With r2SCAN+rVV10, we obtain for the 180° domain wall parallel to (10-10) in GaP (wurtzite, P6_3mc) (the zigzag inversion boundary IDB*) (remark: not checked against measurements) a DW energy of 265.2 mJ/m², a Peierls energy barrier for one-step translation of the whole domain wall of 528.1 mJ/m², a critical electric field for barrier-free rigid-wall translation at 0 K of 36 MV/cm and a polarization change across the domain wall of 189.3 μC/cm².